DFT results

O vacancy near the interface of orthorhombic HfO2(100) on amorphous SiO2, a-SiO2 side, 4.6 Å from interface 2, site with 2 Si nearest neighbors
functional: HSE06
remark: one site in one model; not converged with the cell's size; this method missed its lab check
U_eff (q = +1): -2.91 eV

3C-SiC [F-43m], B on Si's site next to B on Si's site, 3C polytype, charge -1, Cs symmetry, local vibrational mode: the 4th highest of 4, in a phonon gap
functional: r2SCAN
remark: its lab check passed, but had no case like this
harmonic isotope shift for ¹¹B → ¹⁰B at both B atoms of the defect: 6.6 cm⁻¹

amorphous In-Ga-Zn oxide (In:Ga:Zn = 1:4:1), Zn atom (bonded to 4 O; 2.38 Å from the defect) at interstitial H (charge +1; as a hydroxyl; nearest metals Zn at 2.4 Å, Ga at 2.5 Å, Ga at 2.5 Å, In at 2.7 Å and In at 2.8 Å)
functional: r2SCAN
remark: such values missed their lab check; a learned potential made the glass
⁶⁷Zn NQCC (C_Q): -15.0 MHz
EFG asymmetry parameter η: 0.43

alpha-quartz silica [P3221, trigonal], S replacing O adjacent to Al replacing Si, most stable configuration of each charge state
functional: HSE06
remark: not checked against measurements
ΔE_form at ε_vol = -1.5% (hydrostatic), q = +1, EF at VBM: -5 meV
ΔE_form at ε_vol = +1.5% (hydrostatic), q = +1, EF at VBM: 18 meV
strain-induced shift in formation energy under -2% in-plane biaxial strain on (001), q = +1, EF = E_VBM: -86 meV
strain-induced shift in formation energy under +2% in-plane biaxial strain on (001), q = +1, EF = E_VBM: 167 meV
formation energy at -1% strain under [100] uniaxial stress relative to the unstrained crystal, charge state +1, energetically most favourable orientation, Fermi level at the valence band maximum: -81 meV
formation energy at +1% strain under [100] uniaxial stress relative to the unstrained crystal, charge state +1, energetically most favourable orientation, Fermi level at the valence band maximum: -58 meV

the reaction Ti(CH3CH(CH3)O)4* → Ti(CH3CH(CH3)O)3* + CH3CH(CH3)O* on Si/Ti-terminated Ti5Si3(0001)
functional: rev-vdW-DF2
remark: the program warned about an electronic state
Ti-O bond length in the transition state (breaking bond): 2.50 Å
magnitude of the imaginary vibrational wavenumber at the saddle point, slab kept rigid: 104 cm⁻¹
total net Bader charge of the adsorbed species in the TS geometry: -0.84 e
zero-point vibrational energy correction to the forward reaction barrier: -0.06 eV

amorphous Ga2O3, O atom (bonded to 3 Ga; 2.53 Å from the defect) at interstitial H (charge -1; as a hydroxyl; nearest metals Ga at 2.4 Å, Ga at 2.5 Å, Ga at 2.7 Å, Ga at 2.7 Å and Ga at 2.8 Å)
functional: LAK on r2SCAN geometries
remark: such values missed their lab check; a learned potential made the glass; metals trap two of the electrons
¹⁷O quadrupole coupling constant (C_Q): 5.03 MHz

aqueous cleavage of the Si-O bond of SiH2(SiH3)-OH (a cluster model of silicon) by OH⁻, associative attack at 1 molar etchant, with 3 more water molecules included explicitly
functional: PBE0-D3(BJ)/SMD//B3LYP-D4
remark: this method missed its lab check
Gibbs free energy of activation ΔG‡ at 25 °C for the greatest climb from the reactants or any previously reached minimum: 53.3 kJ/mol
log₁₀(k_TST/s⁻¹) per bond (25 °C, [etchant] = 1 M): 3.5

clean Ge(001)-(2×1) surface, reaction InCl3(g) → InCl2* + Cl* (dissociative adsorption; the two halves go to neighbouring atoms of two dimers in one row) at whichever two nearby dimer atoms give the lowest path (bare Ge and bare Ge), 2.56 nm² slab cell
functional: transition-state theory on r2SCAN+rVV10
remark: this method missed its lab check on barriers; a lower path may exist; a state with two lone dangling bonds may have a lower, spin-polarized form; the saddle may be that of another motion
log10 k (s⁻¹) for barrier crossing from the adsorbed state, 300 °C: 8.6
log10 k (s⁻¹) for barrier crossing from the adsorbed state, 400 °C: 9.3
log10 k (s⁻¹) for barrier crossing from the adsorbed state, 500 °C: 9.7